DFT results

Compound; System; Theory; Remark; Quadrupole coupling C_Q of ¹⁷O [MHz]
amorphous InGaZnO4; "O atom (bonded to 2 Ga and 2 Zn; to 2 Ga and 1 Zn without the defect; 3.66 Å from the defect) at an O vacancy (charge +2; the missing O was bonded to 1 Ga and 2 Zn; nearest metals Zn at 1.9 Å, Ga at 2.1 Å, Zn at 2.6 Å, Zn at 2.8 Å and Zn at 3.3 Å)"; HSE06 on r2SCAN geometries; "such values missed their lab check; a learned potential made the glass"; 2.60